Simulation summary

We ran r²SCAN with HSE06 band edges on La on Ca's site in Ca3WO6 (R-3) (remark: further charges may be stable) and found that its (+/0) charge transition level above the VBM is 3.75 eV and its (+/0) charge transition level below the CBM is 1.12 eV.

When As on N's site in wurtzite AlN (P63mc) is calculated with r²SCAN with HSE06 band edges, the emission linewidth at 300 K for electron capture by the +1 charge state is 0.54 eV.

When a Pm dopant on a Ca site (PmCa) in CaIn2O4 (Fd-3m) is calculated with HSE06 hybrid DFT (remark: further charges may be stable; 4f levels left out), the (+/0) charge transition level above the VBM is 3.51 eV and the (+/0) charge transition level below the CBM is 0.05 eV.

We ran r²SCAN with HSE06 band edges on a S dopant on a Cl site (SCl) in Suzuki-type Na6CdCl8 (site 24e at 0.24 0 0) and found that its zero-phonon energy for electron capture at a centre of charge 0 is 3.06 eV, its reorganization energy for electron capture by the q = 0 defect is 1.14 eV, its average phonon energy ⟨ħω⟩ for electron trapping at a defect of charge 0 is 23 meV, its S (Huang–Rhys, lower bound) for e⁻ capture at q = 0 is 48.8, its classical CC-diagram barrier to nonradiative electron trapping by a defect of charge 0 is 0.81 eV and its PL peak position for radiative electron capture by the 0 charge state is 1.92 eV.

We ran HSE06 hybrid DFT on scheelite LuNbO4(112) (outermost layer O, subsurface 2 O, from the bulk band edges) and found that its E_vac − E_CBM is 3.21 eV.

We ran DD-RSH-CAM on a vacant S site (VS) in Ag2HgGeSeS3 (Cm) (site 4b at 0.37 0.28 0.25) (remark: further charges may be stable) and found that its (2+/0) charge transition level above the VBM is 0.83 eV and its (2+/0) charge transition level below the CBM is 0.49 eV.

We ran r2SCAN meta-GGA on the (010) surface of Tl2PbCu(NO2)6 (Fmmm) (ending in half a plane of Tl2O4 over N, from the bulk band edges) and found that its E_vac − E_CBM is 4.96 eV.

When CeMgGa(10-10) (P-62m) (outermost layer Ce, subsurface Ga) is calculated with r2SCAN meta-GGA, the mean in-plane tensile surface stress is 0.8 N/m.

We ran r²SCAN with HSE06 band edges on a N dopant on an O site (NO) in YScO2(O2) (Cm) (site 2a at 0.78 0 0.66, in equilibrium with the phases into which the crystal would decompose) and found that its formation energy (charge +1, Fermi level at VBM) is 2.34 eV, its formation energy (charge 0, Fermi level at VBM) is 4.37 eV and its formation energy (charge -1, Fermi level at VBM) is 6.86 eV.

When Al vacancy in Ga3AlN4 (P-43m) is calculated with r²SCAN with HSE06 band edges, the (2-/3-) charge transition level above the VBM is 2.94 eV and the (2-/3-) charge transition level below the CBM is 0.69 eV.

When interstitial K in K4ZnAs2 (R-3m) is calculated with HSE06 hybrid DFT, the (+/0) charge transition level above the VBM is 1.37 eV and the (+/0) charge transition level below the CBM is 0.06 eV.

When the (101) surface of MgZnSi2As4 (I-4) (ending in half a plane of As over Mg, from the bulk band edges) is calculated with HSE06 hybrid DFT, the valence band maximum below the vacuum level is 4.85 eV.

We ran r²SCAN+rVV10 with HSE06 band edges on a vacant Se site (VSe) in SrAu2SnSe4 (I222) (in the growth that favours it most) (remark: further charges may be stable) and found that its midgap formation energy is 1.12 eV.

When Ca2Ge3O8(110) (C2/m) (outermost layer O, subsurface O and CaGe, from the bulk band edges) is calculated with r2SCAN meta-GGA, the valence band maximum below the vacuum level is 7.24 eV.

When Nb2O3(21-34) (R-3) (outermost layer Nb2O3, subsurface Nb2O3, from the bulk band edges) is calculated with r2SCAN meta-GGA, the E_vac − E_CBM is 2.95 eV.

We ran r2SCAN meta-GGA on the dilute limit of Al doping in anti-ThCr2Si2-type La2BiO2 (remark: it replaces La; with a chemical potential of -3.55 eV for the replaced atom) and found that its heat of solution with respect to the pure elemental solute is -0.68 eV.

When Ca on Y's site in cubic Y2O3 (Ia-3) is calculated with HSE06 hybrid DFT (remark: the host may rearrange around Ca_Y(+1); shallow levels aren't counted), the max. stable charge state is 1 e.

We ran r²SCAN with HSE06 band edges on a F dopant on a Se site (FSe) in YCuOSe (P4/nmm) (in the growth that favours it most) (remark: further charges may be stable) and found that its midgap formation energy is 2.45 eV.

When a vacant Te site (VTe) in Y2Te3 (R-3m) (site 6c at 0 0 0.22) is calculated with r²SCAN+rVV10 with HSE06 band edges (remark: further charges may be stable), the (2+/+) charge transition level above the VBM is 0.68 eV, the (2+/+) charge transition level below the CBM is 0.83 eV, the (+/0) charge transition level above the VBM is 1.34 eV and the (+/0) charge transition level below the CBM is 0.17 eV.

We ran r²SCAN with HSE06 band edges on N on S's site in Cd3ZnS4 (P-43m) and found that its (3+/2+) charge transition level above the VBM is 0.18 eV, its (3+/2+) charge transition level below the CBM is 2.15 eV, its (0/-) charge transition level above the VBM is 0.67 eV and its (0/-) charge transition level below the CBM is 1.66 eV.

We ran r2SCAN meta-GGA on a (02-21)-oriented surface of millerite (NiS) (R3m) (outermost layer S, subsurface 2 Ni) and found that its work function Φ is 5.27 eV.

When Sr3WO6 (P2_1/c) is calculated with r2SCAN meta-GGA, the ΔEf is -2.99 eV/atom.

We ran r²SCAN+rVV10 with HSE06 band edges on a vacant Bi site (VBi) in Bi2Ge2Se5 (P-3m1) (in the growth that favours it most) (remark: By its imaginary polar vibration the perfect crystal would distort at 0 K, and these numbers are for the undistorted form) and found that its midgap formation energy is -0.06 eV.

When the (10-10) surface of NiAs-type TiSe (P63/mmc) (ending in Se over 2 Ti) is calculated with r2SCAN meta-GGA, the work function Φ is 4.02 eV.